First-principles data

[r²SCAN+rVV10] ordered GaSb₀.₂₅As₀.₇₅ (#215), (210) surface plane, terminated by half a plane of Ga over Ga and 2 As, from the bulk band edges: ionization potential = 4.85 eV
[r²SCAN with HSE06 band edges] F₈Sc₂Sr (#12), Li_Sr (remark: further charges may be stable): zero phonon line (electron capture at charge 0) = 5.42 eV, relaxation energy (electron capture at charge 0) = 3.19 eV, emission peak if radiative (electron capture at charge 0) = 2.24 eV, emission width at 300 K (electron capture at charge 0) = 1.00 eV
[DFT-HSE06] monoclinic gallium oxide, Be_Ga-In_Ga pair: net spin moment (charge +1) = 2 μB, net spin moment (charge 0) = 1 μB, net spin moment (charge -1) = 0 μB
[DFT-r2SCAN] Y3PtIn3Sn2 (P-62m), neutral Pt vacancy, Pt-rich: unrelaxed formation energy = 2.19 eV, change of net moment = 0.0 μB
[DFT-r2SCAN] ordered Mg₀.₂₅Cd₀.₇₅O (#215), (100) surface plane, terminated by half a plane of Cd over 2 O: surface energy = 1.52 J/m2
[r²SCAN+U] O₅Ti₂V (#15), (100) surface plane, terminated by half a plane of VO over O: moment within spheres of topmost atoms (V) = 2.03 μB
[DFT-HSE06] hexagonal La2O3 (P-3m1), Si on La's site next to Si on La's site: metastable transition level above valence band (+2/+1) = 4.95 eV, metastable transition level below conduction band (+2/+1) = 0.36 eV, metastable transition level above valence band (+1/0) = 3.58 eV, metastable transition level below conduction band (+1/0) = 1.73 eV
[r²SCAN with HSE06 band edges] wolframite-type magnesium tungstate (#13), N_O, site 4g at 0.28 0.39 0.06 (remark: further charges may be stable): transition level above valence band (+3/+1) = 1.47 eV, transition level below conduction band (+3/+1) = 3.38 eV, transition level above valence band (+1/0) = 1.58 eV, transition level below conduction band (+1/0) = 3.26 eV, transition level above valence band (0/-1) = 2.22 eV, transition level below conduction band (0/-1) = 2.62 eV